Formula & System & Functional & Remark & Result \\
\hline
amorphous In-Ga-Zn oxide (In:Ga:Zn = 2:1:2) & In atom (with a share of the trapped electrons; neighbours O at 2.14, 2.20 and 2.27 Å; nearest metal In at 2.84 Å; 3.62 Å from the defect) at interstitial H (charge -1; as a hydroxyl; nearest metals Zn at 2.5 Å, In at 2.7 Å, In at 2.8 Å, In at 3.0 Å and Zn at 3.1 Å) & LAK ΔSCF on r²SCAN geometries & not checked against measurements; a learned potential made the glass; metals trap two of the electrons, and in HSE06 such forms are almost never as stable as charge +1; includes a lasting rearrangement of the glass; without the cell's charged background, about 0.2 eV higher per unit of positive charge & core-level In 3d binding-energy shift (relative to its element's mean in the defect-free film) -0.07 eV \\
a-HfO$_{2}$ on a-InGa$_{3}$Zn$_{2}$O$_{8}$ & In atom (bonded to 6 O at 2.09 to 2.41 Å; 3.0 Å from the defect's centre; 2.0 Å into the amorphous InGa3Zn2O8 from the interface) at a Ga vacancy with added H (charge -2; 3.0 Å into the amorphous InGa3Zn2O8 from the interface) in a stack & r²SCAN ΔSCF on HSE06 geometries & atoms' shifts narrowly missed their lab check; one small model of the interface; includes a wider rearrangement of the stack; an unsure alignment & core-level In 3d binding-energy shift (relative to the mean line inside the amorphous InGa3Zn2O8 without the defect) -0.40 eV \\